DFT results

r2SCAN-D4/SMD//B3LYP-D4 predicts that aqueous-phase Si–C scission by HF<sub>2</sub>⁻ in the SiF<sub>3</sub>-CH<sub>2</sub>CH<sub>2</sub>SiH<sub>3</sub> cluster model of SiC or SiCO (3 further explicit waters, etchant at 1 mol/L, associative path) (remark: this method missed its lab check; B3LYP-D4 and ωB97M-V disagree, so the saddle may be misplaced) has an overall free-energy barrier ΔG‡ (25 °C, largest climb from the reactants or any earlier minimum) of 90.8 kJ mol⁻¹ and a base-10 logarithm of the per-bond Eyring rate in s⁻¹ at 25 °C and an etchant concentration of 1 mol L⁻¹ of -3.1.
r2SCAN-D4/SMD//B3LYP-D4 predicts that the aqueous cleavage of the B-O bond of B(OH)2-OSi(OH)3 (a cluster model of borosilicate glass) by OH⁻ (6 further explicit waters, etchant at 1 mol/L, associative path) (remark: this method missed its lab check) has an overall free-energy barrier ΔG‡ (25 °C, largest climb from the reactants or any earlier minimum) of 37.9 kJ mol⁻¹ and a base-10 logarithm of the per-bond Eyring rate in s⁻¹ at 25 °C and an etchant concentration of 1 mol L⁻¹ of 6.2.
ωB97M-V/C-PCM//B3LYP-D4 predicts that In-N bond breaking by HF(aq) plus H<sub>3</sub>O⁺(aq) in InN modeled as an In(NH<sub>2</sub>)<sub>2</sub>(NH<sub>3</sub>)-NHIn(NH<sub>2</sub>)<sub>2</sub>(NH<sub>3</sub>) cluster (3 further explicit waters, etchant at 1 mol/L, its parts already together, an alternative to the lowest path found, direct path with no adduct) (remark: this method missed its lab check; the metal has fewer neighbors than in many solids, so may react far more easily than its film; the metal may hold too few waters; ωB97M-V's barriers on metals are below measured ones; forms with a further bridge, which can be much lower, were left out) has an overall free-energy barrier ΔG‡ (25 °C, largest climb from the reactants or any earlier minimum) of 87.2 kJ mol⁻¹.
ωB97M-V/C-PCM//B3LYP-D4 gives Si-Si back-bond oxidation of corner SiF-Si on an H-saturated Si10 cluster mimicking a (111) silicon face, by HO<sub>2</sub>⁻ anions in water (3 further explicit waters, etchant at 1 mol/L, multistep oxidation) (remark: this method missed its lab check) an activation free energy at 25 °C (largest rise from the reactants or any earlier minimum, on or off the pathway) of 56.2 kJ mol⁻¹ and a base-10 logarithm of the per-bond Eyring rate in s⁻¹ at 25 °C and an etchant concentration of 1 mol L⁻¹ of 2.9.
ωB97M-V/SMD//B3LYP-D4 predicts that the aqueous oxidation of the Si-Sb bond of SiH2(OH)-SbH2 (a cluster model of antimony-doped silicon) by H2O2 with F⁻ (3 further explicit waters, etchant at 1 mol/L, its parts already together, multistep oxidation) (remark: this method missed its lab check) has an overall free-energy barrier ΔG‡ (25 °C, largest climb from the reactants or any earlier minimum) of 68.6 kJ mol⁻¹ and a log10 k (Eyring, per bond, k in s⁻¹, 25 °C, 1 M preassociated etchant) of 0.8.
ωB97M-V/SMD//B3LYP-D4 predicts that the aqueous cleavage of the Ge-O bond of Ge(OH)3-OSiH3 (a cluster model of SiGe's oxide) by acid hydrolysis with H3O⁺ (1 further explicit water, etchant at 1 mol/L, associative path) (remark: this method missed its lab check; with so few waters the barrier may be far off) has an overall free-energy barrier ΔG‡ (25 °C, largest climb from the reactants or any earlier minimum) of 57.8 kJ mol⁻¹, a base-10 logarithm of the per-bond Eyring rate in s⁻¹ at 25 °C and an etchant concentration of 1 mol L⁻¹ of 2.7 and a log k<sub>2</sub> (Eyring, per bond, k<sub>2</sub> in M⁻¹ s⁻¹, 25 °C, infinite dilution) of 2.7.
PBE0-D3(BJ)/SMD//B3LYP-D4 predicts that aqueous H<sub>2</sub>O<sub>2</sub> oxidation, with HCl participating, of the Ge–Si bond in a cluster mimicking SiGe (Ge(OH)<sub>3</sub>-SiH<sub>3</sub>) (3 further explicit waters, etchant at 1 mol/L, its parts already together, multistep oxidation) (remark: this method missed its lab check; ωB97M-V's barriers for Ge and SiGe are far above those from measured etch rates) has an activation free energy at 25 °C (largest rise from the reactants or any earlier minimum, on or off the pathway) of 74.5 kJ mol⁻¹ and a log10 k (Eyring, per bond, k in s⁻¹, 25 °C, 1 M preassociated etchant) of -0.3.
ωB97M-V/C-PCM//B3LYP-D4 predicts that the oxidative attack of aqueous HO<sub>2</sub>⁻ on the Si–Ge bond of the Si(GeH<sub>3</sub>)(OH)<sub>2</sub>–GeH<sub>3</sub> cluster model of SiGe (1 further explicit water, etchant at 1 mol/L, multistep oxidation) (remark: this method missed its lab check; with so few waters the barrier may be far off; ωB97M-V's barriers for Ge and SiGe are far above those from measured etch rates) has an overall free-energy barrier ΔG‡ (25 °C, largest climb from the reactants or any earlier minimum) of 20.9 kJ mol⁻¹ and a base-10 logarithm of the per-bond Eyring rate in s⁻¹ at 25 °C and an etchant concentration of 1 mol L⁻¹ of 9.1.
PBE0-D3(BJ)/SMD//B3LYP-D4 gives the aqueous cleavage of the Si-Si bond of SiH<sub>2</sub>(NH<sub>2</sub>)-SiH<sub>3</sub> (a cluster model of silicon-rich nitride) by HF (3 further explicit waters, etchant at 1 mol/L, associative path) (remark: this method missed its lab check; probably overstates the barrier, as another protonated group would leave first) an overall free-energy barrier ΔG‡ (25 °C, largest climb from the reactants or any earlier minimum) of 85.3 kJ mol⁻¹ and a base-10 logarithm of the per-bond Eyring rate in s⁻¹ at 25 °C and an etchant concentration of 1 mol L⁻¹ of -2.1.
r2SCAN-D4/SMD//B3LYP-D4 gives acidic Si–C hydrolysis (cluster: Si(OH)<sub>3</sub>-CH<sub>3</sub>, model for: low-k SiCOH, etchant: aq. H<sub>3</sub>O⁺) (1 further explicit water, etchant at 1 mol/L, dissociative path) (remark: this method missed its lab check; with so few waters the barrier may be far off) an overall free-energy barrier ΔG‡ (25 °C, largest climb from the reactants or any earlier minimum) of 147.0 kJ mol⁻¹ and a base-10 logarithm of the per-bond Eyring rate in s⁻¹ at 25 °C and an etchant concentration of 1 mol L⁻¹ of -13.0.
ωB97M-V/SMD//B3LYP-D4 predicts that the aqueous cleavage of the Si-O bond of SiF3-OAl(OH)3⁻ (a cluster model of a silicate of Al) by acid hydrolysis with H3O⁺ (3 further explicit waters, etchant at 1 mol/L, associative path) (remark: this method missed its lab check; the metal has fewer neighbors than in many solids, so may react far more easily than its film; the metal may hold too few waters; forms with a further bridge, which can be much lower, were left out) has an overall free-energy barrier ΔG‡ (25 °C, largest climb from the reactants or any earlier minimum) of 43.3 kJ mol⁻¹ and a base-10 logarithm of the per-bond Eyring rate in s⁻¹ at 25 °C and an etchant concentration of 1 mol L⁻¹ of 5.2.
LC-ωPBE-D3(BJ)/SMD//B3LYP-D4 gives F⁻-induced Si–O bond scission of Si(OH)<sub>3</sub>-OH in water (4 further explicit waters, etchant at 1 mol/L, associative path) (remark: this method missed its lab check) an overall free-energy barrier ΔG‡ (25 °C, largest climb from the reactants or any earlier minimum) of 80.4 kJ mol⁻¹ and a base-10 logarithm of the per-bond Eyring rate in s⁻¹ at 25 °C and an etchant concentration of 1 mol L⁻¹ of -1.3.